Q: What does optB88-vdW give for BaHfSbBi [R3m]?
A: The density of states N(E) averaged over approximately EF ± 0.2 eV is 0.235 states/eV per atom and the mean Fermi speed is 5.604 10⁵ m/s.

Q: What does DFT (PBEsol) give for a (11-20)-oriented Al2NP surface [R-3m] (film 9.4 angstroms in thickness)?
A: The γ_surf is 0.4 J m-2.

Task: estimate the PET-OMat-S (machine-learned potential) result for a (11-20)-oriented surface of greenockite (cadmium monosulfide) (film 8.4 angstroms in thickness).
Answer: γ_surf 0.3 J m-2

Q: What does PBE0@PBE give for a (110)-oriented surface of zircon (ZrSiO4) (film 4.7 angstroms in thickness)?
A: The CBM depth below vacuum is 2.8 eV.

Q: What does DFT-LDA give for SiGeS2Se2 [P1]?
A: The average bond length from Si to its 4 closest atoms is 2.199 Å.

Q: What does hybrid DFT (HSE06) give for Hf_In (site 1 of 2) in In2AlP3 [P3m1] (1-in-8 replacement) (remark: doubtful: the run may have ended in a false, metastable or unconverged electronic or spin state)?
A: The calculated widest band gap in the vicinity of the Fermi level is 1.884 eV, the total spin magnetic moment of the cell is 0.000 μ_B and the largest local spin magnetic moment μ_spin is 0.000 μ_B.

Task: estimate the DFT (PBEsol) result for the (001) surface of CdO [Fm-3m] (4.7 Å film).
Answer: γ_surf 0.7 J m-2
Experimentally, CdO (Fm-3m) has a mean surface energy of 0.5 J/m² (rough surface enthalpy from heat of dissolution of powder, heat of solution calorimetry).

Q: What does r2SCAN+D3(BJ) give for Hf3S5Se [R3]?
A: The hole eff. mass (directional harmonic avg.) is 0.751 m_e.

Q: What does Stillinger-Weber (force field) give for a (110)-oriented zinc-blende ZnSe surface [F-43m] (film 10.0 angstroms in thickness)?
A: The γ_surf is 1.0 J m-2.
In the lab, it shows a surface energy of 0.6 J/m² ((110) face, fracture energy, fracture experiments).

Q: What does hybrid DFT (HSE06) give for Si_C in a sheet of carbon (doped with 5.56% silicon) (remark: doubtful: the k-mesh, or the interpolation on it, may be too coarse)?
A: The calculated widest band gap in the vicinity of the Fermi level is 0.204 eV and the calculated ε(lowest unoccupied) − ε(highest occupied) is 0.204 eV.

Q: What does MACE-MPA-0 (machine-learned potential) give for a sheet of Hf3SnS6Se2?
A: The E_mix (reference: Sn2S3Se and Hf2S3Se sheets of the same type) is 35.90 meV/atom.

Q: What does DFT (PBE) give for a (100)-oriented TaSiAs surface [P4/nmm] (film 5.2 angstroms in thickness)?
A: The work function is 4.5 eV.

Q: What does DFT (PBE) give for RuCo [P-3m1]?
A: The net magnetic moment μ is 0.7 μB per atom.

Q: What does LAK give for lithium metaniobate [C2/m] (remark: doubtful: it includes the strain energy of another functional's geometry)?
A: The heat of formation is -2.7 eV per atom.
Experimentally, LiNbO3 (hexagonal, R3c) has a formation enthalpy of -1365.2 kJ/mol (298 K).

Task: estimate the DFT (PBEsol) result for a (100)-oriented ordered Ge0.5Si0.5O2 surface [P-42_1m] (film 4.3 angstroms in thickness).
Answer: CBM depth below vacuum 5.5 eV

Task: estimate the rev-vdW-DF2 result for CsRbCd2Br6 [Fm-3m].
Answer: conduction-band effective mass 0.14 m_e

Q: What does r2SCAN+D3(BJ) give for a sheet of Hf3ZrSe8 [C2/m] (2 layers)?
A: The CBM depth below vacuum is 5.1 eV.

Task: estimate the DFT (r2SCAN) result for LaBC [I4mm].
Answer: density of states N(E) averaged over approximately EF ± 0.4 eV 0.385 states/eV per atom and enthalpy of mixing ΔH_mix from the I4/mmm end members LaC2 and LaB2 -39.34 meV/atom

Task: estimate the SCAN result for lead(IV) fluoride [I4/mmm].
Answer: calculated smallest valence-to-conduction band gap at the same k-point 2.749 eV

Q: What does PET-OMat-S (machine-learned potential) give for In3Al3P3SbAs2 [P31m]?
A: The V/N is 26 Å³ per atom.

Task: estimate the DFT (PBEsol) result for MgCoO2 [R-3m].
Answer: unit-cell edge length a 2.940 Å and cell length c 14.68 Å

Task: estimate the DFT (PBE) result for O substituting for N (next to 6 W) in Ta2W3CN4 [P-6m2] (8.33% O).
Answer: density of states N(E) averaged over approximately EF ± 0.4 eV 0.357 states/eV per atom

Task: estimate the DFT (PBE) result for Ga_Si in LaNi2SnSi [I4mm] (1-in-5 replacement).
Answer: energy of substitution 0.4 eV

Task: estimate the DFT (PBEsol) result for a slab model of the (110) surface of hafnium(IV) carbide (thickness ≈ 14 Å, Zr substituted for the outermost Hf) (remark: doubtful).
Answer: density of states N(E) averaged over approximately EF ± 0.2 eV 0.309 states/eV per atom